O_i near the a-HfO2/a-Al2O3 interface, d = 5.1 Å from interface 2 into a-Al2O3, bonding: 2 O (q = +2), 3 Al (q = -2) by r2SCAN meta-GGA (remark: one site in one model; includes a wider rearrangement of the stack; the defect moves or rebonds away from this site; not converged with the cell's size; the same calculation in HSE06 missed its lab check) => effective correlation energy U for defect charge q = -1 -1.24 eV
(100) face of Si0.5Ge0.5 with a dimer reconstruction of 2×1 periodicity and one chemisorbed chlorine per dimer atom, one impact of a neutral 50 eV Kr atom, impinging normally, impact parameters 0.53 Å (Cl, 2.0 Å above the top) and 1.22 Å (Ge, at the top), slab 0 K, depth below the host's uppermost atom, negative if above by r2SCAN molecular dynamics (remark: one trajectory, not a mean) => instantaneous projectile kinetic energy (t = 35.6 fs) 12.04 eV, instantaneous projectile kinetic energy (t = 48.1 fs) 11.59 eV, instantaneous projectile kinetic energy (t = 110 fs) 4.30 eV, instantaneous projectile kinetic energy (t = 201.1 fs) 2.40 eV, instantaneous projectile kinetic energy (t = 297.1 fs) 1.78 eV, instantaneous projectile kinetic energy (t = 417.1 fs) 2.09 eV
a-InZnO (In:Zn = 1:2), Zn atom (bonded to 4 O at 1.89 to 2.03 Å) (the lower in coupling of 2 such), quenched, defect-free, sample ID 7 by r2SCAN meta-GGA (remark: such values missed their lab check; a learned potential made the glass) => electric quadrupole interaction constant C_Q(⁶⁷Zn) -17.5 MHz, EFG asymmetry parameter η 0.48
SiH3SiH2SiH2 adsorbed on Si-terminated tetragonal WSi2(112) precovered with 6.4 Br per nm², 1.24 nm² cell by rev-vdW-DF2 (remark: the surface itself rearranges; the layer rearranges into a lower form than its reference) => adsorbate net charge from Bader charge analysis -0.20 e, ΔΦ_ads -0.43 eV, maximum harmonic vibrational wavenumber of the adsorbate 2184 cm⁻¹
amorphous oxide with a metal composition of In:Ga:Zn = 1:3:6, O atom (bonded to 1 In, 2 Ga and 1 Zn at 1.92 to 2.21 Å), quenched, defect-free, sample ID 5 by r2SCAN meta-GGA (remark: such values missed their lab check; a learned potential made the glass) => C_Q (e²qQ/h) of ¹⁷O -2.19 MHz, EFG asymmetry parameter η 0.78
reaction Ti(CH3)Cl3* + H* → TiCl3* + CH4* on Al-terminated γ-TiAl(110) precovered with 8.8 H per nm², periodic surface cell of 1.37 square nanometres by optB88-vdW//rev-vdW-DF2 (remark: the same calculation in rev-vdW-DF2 missed its lab check on clean surfaces' barriers) => ETS − EIS, with the reactants adsorbed separately as the initial state 0.96 eV, change in transition-state energy from the clean surface, with both energies relative to the gas -0.35 eV
homogeneous gas reaction Nb(CH3O)5 + CH3 → Nb(CH3O)4(HCHO) + CH4 (abstraction route) by transition-state theory with Eckart tunneling on ωB97M-V//ωB97X-D3(BJ) (remark: not checked against measurements) => decadic logarithm of the reaction rate constant in cm³ per molecule per second at 100 °C in the high-pressure limit -18.7, decadic logarithm of the reaction rate constant in cm³ per molecule per second at 200 °C in the high-pressure limit -17.8, decadic logarithm of the reaction rate constant in cm³ per molecule per second at 300 °C in the high-pressure limit -17.1, decadic logarithm of the reaction rate constant in cm³ per molecule per second at 400 °C in the high-pressure limit -16.5
Zr monomer at a close-packed step on Mo(110) by transition-state theory on PBEsol with r2SCAN+rVV10's prefactor (remark: the same calculation in r2SCAN+rVV10 missed its lab check on barriers) => interlayer mass-transport rate per path, hopping mechanism, downward, at 25 °C 4.3e-12 s⁻¹, interlayer mass-transport rate per path, hopping mechanism, downward, at 100 °C 2.6e-07 s⁻¹, interlayer mass-transport rate per path, hopping mechanism, downward, at 250 °C 0.076 s⁻¹, interlayer mass-transport rate per path, hopping mechanism, downward, at 400 °C 81 s⁻¹
bare, unpassivated (100) MgO, surface Mg atom (bonded to 5 O, and to O of the adsorbate; 0.1 Å above the adsorbate-free surface's top heavy atom) beside intact adsorbed AlMe2(OiPr), adsorbed at an areal density of 0.71/nm² by HSE06 ΔSCF on r2SCAN+rVV10 geometries (remark: its lab check passed, but had no case like this; its calibration, in a metal, may not carry over) => Mg 2p3/2 BE (vs. E_vac of the adsorbate-free surface, one-point calibration to experiment) 53.57 eV
a-GaZnO (Ga:Zn = 5:1), O atom (bonded to 2 Ga and 1 Zn; 3.45 Å from the defect) at interstitial H (charge +1; as a hydroxyl; nearest metals Ga at 2.5 Å, Ga at 2.6 Å, Ga at 3.1 Å, Ga at 3.4 Å and Ga at 3.5 Å) by HSE06 on r2SCAN geometries (remark: such values missed their lab check; a learned potential made the glass) => C_Q (e²qQ/h) of ¹⁷O 6.24 MHz
(100) facet of AgCl, reaction Ag(CO)* + CO(g) → Ag(CO)2* at a top Ag atom (originally bonded to 4 Cl), in-plane supercell area: 1.81 nm2 by rev-vdW-DF2//r2SCAN+rVV10 (remark: not checked against measurements; a state may be metastable; the whole slab distorted, so it may not be the real surface) => ligand-uptake reaction energy -0.16 eV
aqueous cleavage of the Si-O bond of SiF-O at a corner of the cube Si8O12, whose other corners bear H (a cluster model of SiO2) by water (helped by H3PO4), with 3 extra explicit water molecules and 1 M etchant, via an associative route by ωB97M-V/C-PCM//B3LYP-D4 (remark: this method missed its lab check; the change with temperature is unreliable) => base-10 logarithm of the per-bond Eyring rate in s⁻¹ at 80 °C and an etchant concentration of 1 mol L⁻¹ -1.8, base-10 logarithm of the per-bond Eyring rate in s⁻¹ at 160 °C and an etchant concentration of 1 mol L⁻¹ -1.2
sapphire (Al2O3), complex of Hf on the Al site and an interstitial H atom, M_tot = 0 μ_B at q = 0, M_tot = 1 μ_B at q = -1 by DD-r2SCAN => ΔQ (0/-1) 1.10 amu^½ Å, maximum atomic displacement between charge states 0 and -1 0.10 angstrom
(101) face of α-cristobalite (SiO2) bearing 4.9 single silanols (≡Si–OH) per square nanometre, reaction O-H* + SiMe2(OMe)2 → O-SiMe2(OMe)* + MeOH (first ligand exchange), computational cell spanning 1.63 nm^2 by HSE06-D3(BJ)//r2SCAN+rVV10 => calculated initial band gap Eg of the thin slab with its surface states 7.75 eV, highest occupied orbital energy E_HOMO of the unreacted slab (vacuum level at zero) -9.20 eV, slab LUMO energy relative to vacuum before the reaction step -1.44 eV, calculated E_gap (thin slab, incl. surface states, TS) 6.60 eV, calculated energy gap of the reacted thin slab including surface states once any gaseous product has left 6.98 eV, highest occupied orbital energy E_HOMO of the reacted slab (vacuum level at zero, any gaseous product desorbed) -8.00 eV
GaSb (F-43m) with Al on 3.12% of the Ga sites (5.5×10²⁰ cm⁻³), periodic array of neutral dopants, at the undoped r2SCAN+rVV10 lattice, no spin-orbit coupling by LAK on r2SCAN geometries (remark: not checked against measurements) => rms electron–defect scattering matrix element of the dopant multiplied by supercell volume Ω, for q = 0.89 Å⁻¹ at 0.14 eV from the conduction band edge 41 eV Å³
the reaction Hf(HN(CH3)2)(N(CH3)2)2CpN* → Hf(N(CH3)2)2CpN* + HN(CH3)2* on Hf/N-terminated HfN(100) by rev-vdW-DF2 (remark: this method puts whole depositions too far uphill) => ΔE of reaction with adsorbates at infinite separation -0.38 eV
a-InGaO (In:Ga = 2:1), In atom (bonded to 6 O; 3.89 Å from the defect) at an O vacancy (charge +2; the missing O was bonded to 4 In; nearest metals In at 1.8 Å, In at 2.3 Å, In at 2.5 Å, In at 2.8 Å and Ga at 3.5 Å) by LAK on r2SCAN geometries (remark: such values missed their lab check, which had only other elements; a learned potential made the glass; includes a lasting rearrangement of the glass) => C_Q(¹¹⁵In) 187 MHz
thermal ALD growth of Ir on the Ir(100) substrate with an Ir(MeCp)(chd) half-cycle followed by the H2 half-cycle, doses: 10 Pa for 2 s then 100 Pa for 10 s, with 5 s purges, chd: 1,3-cyclohexadiene by a mean-field microkinetic model on r2SCAN+rVV10//rev-vdW-DF2 (worse than guessing on published processes) (remark: this model missed its lab check; the precursor already loosens a ligand as it lands; the model has no sink for the precursor's carbon, so any that stays limits growth; no sign that the precursor is stable) => highest temperature of the ALD window, scanned from 50 to 400 °C 400 °C
Ge at the coincidence interface of Mo(110) with Ti-terminated TiN(111), one solute atom per 0.98 nm², matched at 14:13 surface cells, rotated by 0.8°, TiN strained by 0.2% and -2.7% by DFT (PBEsol) (remark: not checked against measurements; an idealized interface, with no sites tried inside the TiN) => E_seg at the most favorable segregation site, relative to a substitutional site in bulk Mo (negative if bound) -0.58 eV
decomposition of SiH2I2* to SiH2I* + I* over silicon-terminated Mo3Si(110) with preadsorbed chlorine (8.9 atoms/nm²), periodic surface cell of 1.35 square nanometres by RPBE//rev-vdW-DF2 (remark: it may split as it lands; the layer rearranges into a higher form than its reference, and a lower one may exist; the reactant is unbound in this method, so this means little) => activation energy (Ea) relative to the adsorbed reactant state 4.37 eV
Si–C bond cleavage by aqueous OH⁻ in the low-k organosilicate cluster model Si(OH)3-CH3, with 4 extra explicit water molecules and 1 M etchant, via an associative route by DLPNO-CCSD(T)/CBS//B3LYP-D4 plus ωB97M-V/SMD solvation (remark: this method missed its lab check) => ΔG(separated reactants → reactant complex) at 25 °C -10.0 kJ/mol, G(TS1) − G(separated reactants) for Si–O formation at 25 °C 53.1 kJ/mol, Gibbs free energy change for forming the intermediate adduct from the separated reactants at 25 °C 32.8 kJ/mol, Gibbs free energy change ΔG on going from the separated reactants to the second TS (Si–C scission and hydrogen transfer) at 25 °C 125.9 kJ/mol, relative Gibbs energy of the post-reaction complex (25 °C, separated reactants as zero) -102.9 kJ/mol
TaP in I41md, free-standing 0.57 nm thick (001) film, 4 atomic layers, unlike faces with the top one Ta-terminated, with 9 F atoms/nm² adsorbed in an ordered layer on the top face, 300 K, current along the more conductive in-plane <100> axis by RPBE on rescaled r2SCAN geometries (remark: not checked against measurements; for the clean film: functionals differ widely on its moments) => fraction of the adsorbate-free film's ballistic conductance along the same lattice direction 1.11
clean (10-10) surface of β-Si3N4, intact adsorbed HNMe2, adsorbed at an areal density of 0.76/nm² by r2SCAN on r2SCAN+rVV10 geometries (remark: a bond of the surface opens) => change in the vacuum energy level from the adsorbate-free to the adsorbate-covered surface -1.47 eV
the gas-phase oxidative addition RuH2(PF3)3 + CH3CH2I → RuH2(C2H5)I(PF3)3 by ωB97X-D3(BJ) (remark: a species has a lower, rearranged form) => ΔSr(T = 298 K, P = 1 bar) -201.3 J/(mol K), ZPE correction to ΔH_rxn 6.5 kJ/mol
In-doped wurtzite GaN with In on 16.7% of cation sites, (0001) film with εxx = εyy = +3% in the film plane, one Ga40In8N48 SQS supercell, all dipoles reversed together via the layered hexagonal structure by DFT-LDA (remark: not checked against measurements) => polarization switching barrier 413.1 meV per formula unit, relative energy of the reversed state (initial state = 0, dopants not redistributed) 0.0 meV per formula unit, half the switched polarization along c 119.9 μC cm⁻²
Ge, substitutional Ta dopant, at the measured lattice, charge -1, spin 1, about Td symmetry, nucleus: Ge with 4 Ge at 2.44 to 2.45 Å, 4.03 Å from the atom with the most spin, mean of 12 alike by HSE06 hybrid DFT => N↑ − N↓ in the atom's Voronoi cell 0.015 electrons, atomic s spin population ρs (PAW sphere) 0.006 electrons, local p-channel spin population (PAW-sphere projection) 0.005 electrons
bare, unpassivated (110) In0.5Ga0.5As, surface Ga atom (bonded to 3 As, and to S of the adsorbate; 0.6 Å below the adsorbate-free surface's top heavy atom) beside intact adsorbed EtSH, adsorbed at an areal density of 0.69/nm² by HSE06 ΔSCF on r2SCAN+rVV10 geometries (remark: its lab check passed, but had no case like this; the alloy is an ordered stand-in) => XPS chemical shift of Ga 2p3/2 from the substrate component 0.08 eV
ordered Mg0.125Zn0.875Se in F-43m, interstitial Al atom, ordered alloy, elemental reference states for all atomic chemical potentials by r2SCAN with HSE06 band edges (remark: a lower state may be missing; the guest may have taken a host atom's site; an unsure finite-size correction; not checked against measurements) => formation energy for EF in the middle of the band gap 1.49 eV, favoured charge state with the Fermi energy at the middle of the band gap 3 e
cubic Sc2O3 in Ia-3, missing Sc atom, Sc site with 6 O ligands, mean bond length 2.12 Å, net spin moment 0 μB when the charge is -1 and 1 μB when it is -2, metastable geometry at charge -2 by HSE06 hybrid DFT (remark: one charge is never the lowest (negative U); a lower electronic state was found; one vibration describes it poorly; such values missed their lab check) => HR factor, q = -1, starting at the q = -2 geometry 24, effective vibrational quantum ħΩ at charge -1 along the generalized coordinate Q between charge states -1 and -2 112 meV, HR factor, q = -2, starting at the q = -1 geometry 86, effective vibrational quantum ħΩ at charge -2 along the generalized coordinate Q between charge states -1 and -2 44 meV
a-InZnO (In:Zn = 2:1), O atom (bonded to 2 In and 2 Zn; to 3 In and 1 Zn without the defect; 1.80 Å from the defect) at an O vacancy (charge 0; the missing O was bonded to 1 In and 3 Zn; nearest metals Zn at 1.9 Å, In at 2.2 Å, Zn at 2.3 Å, Zn at 2.3 Å and In at 3.3 Å) by LAK on r2SCAN geometries (remark: such values missed their lab check; a learned potential made the glass; includes a lasting rearrangement of the glass) => C_Q (e²qQ/h) of ¹⁷O -1.73 MHz
amorphous oxide with a metal composition of In:Ga:Zn = 1:2:1, O atom (bonded to 1 In, 1 Ga and 1 Zn; to 1 In, 2 Ga and 1 Zn without the defect; 3.39 Å from the defect) at interstitial H (charge -1; as H on metal; nearest metals Ga at 1.5 Å, Zn at 2.3 Å, Ga at 3.1 Å, Ga at 3.2 Å and Ga at 3.2 Å) by r2SCAN meta-GGA (remark: not checked against measurements; a learned potential made the glass; usually not the lowest form at this charge; without the cell's charged background, about 0.2 eV higher per unit of positive charge; with the core hole its sign may differ) => O 1s binding energy shift in the initial-state approximation, relative to the O mean in the pristine film -0.48 eV, O 1s binding energy shift without final-state effects, relative to the same atom in the absence of the defect -0.38 eV
gaseous TiCl3(OPh), name: trichloro(phenoxo)titanium by G0W0@ωB97X-D3(BJ)//ωB97X-D3(BJ) (remark: not checked against measurements) => electron binding energy of occupied level 19, numbered downward from the highest with degenerate levels taken together 16.9 eV, electron binding energy of occupied level 20, numbered downward from the highest with degenerate levels taken together 18.1 eV, electron binding energy of occupied level 21, numbered downward from the highest with degenerate levels taken together 20.0 eV, electron binding energy of occupied level 22, numbered downward from the highest with degenerate levels taken together 20.4 eV, electron binding energy of occupied level 23, numbered downward from the highest with degenerate levels taken together 23.7 eV, electron binding energy of occupied level 24, numbered downward from the highest with degenerate levels taken together 24.1 eV